Calculated properties

Compound & Case & Theory & Remark & Lowest segregation energy relative to an interstitial site in bulk WSi2 (negative = favored) [eV] \\
\hline
B in an interstitial site at the commensurate WSi2(110)/TiN(111) interface, WSi2 in its tetragonal form and TiN with Ti termination & one solute atom per 0.71 nm², with TiN strained 1.2% and 0.4% to fit a 4:9 surface-cell match at 0.2° rotation & RPBE & not checked against measurements; an idealized interface, with no sites tried inside the TiN & -2.12 \\